First-principles data

PBEsol predicts that Ag4 Au1 In1 (space group Cmmm) has a wavenumber of the lowest-lying optical phonon at the Brillouin zone centre (negative if imaginary) of 70.26 1/cm.
HSE06 gives a neutral Nb vacancy in Nb2Sn (space group I4/mmm) (27-atom cell) a density of states within about 0.4 eV of the Fermi energy of 0.409 states/eV per atom.
HISS gives the (110) surface plane of Ba1 H4 Mg1 (space group Cmcm) (7.9 Å film) a CBM depth below vacuum of 0.79 eV.
PBEsol predicts that the (110) surface of Fe2Nb2O7 (space group C2/m) (10.0 Å film) has a surface energy σ of 0.31 J/m².
r2SCAN+D3(BJ)+SOC predicts that In7 P2 Sb5 (space group P1) has a calculated HOMO-LUMO gap of 0.022 eV.
PBEsol gives As2 Ba1 Cu1 Mg1 (space group I4̄m2) a formation energy of -0.68 eV per atom.
HSE06 predicts that gold replacing palladium (Au_Pd) in Pd1 Ta1 (space group P4/nmm) (1 in 16) has an energy of substitution of 0.77 eV.
r2SCAN-L predicts that the (001) surface of NaAg2Cl3 (space group I4/mmm) (16.4 Å film) (remark: doubtful: it includes the strain energy of another functional's geometry) has a surface energy σ of 0.23 J/m².
HSEsol predicts that S substituting for Cl (3-fold site) in K4W2OCl10 (space group Fmmm) (1 in 20) (remark: doubtful: the cells may differ in a second way, such as a distortion that only some of them made, so their differences needn't come from the stated change) has a density of states within about 0.4 eV of the Fermi energy of 0.257 states/eV per atom.
r2SCAN predicts that the (112̄0) surface plane of Ni3 Pt1 Sc4 (space group R3̄m) (11.2 Å film) has an E_vac − EF of 3.59 eV.
PBEsol gives beryllium replacing manganese (Be_Mn) (5-fold site) in Mn3 N2 (space group I4/mmm) (1 in 24) an energy of substitution of -0.10 eV.
rev-vdW-DF2 predicts that germanium replacing gallium (Ge_Ga) in C2 Ga1 S1 Ti4 (space group P6̄m2) (1 in 4) has a density of states within about 0.4 eV of the Fermi energy of 0.339 states/eV per atom.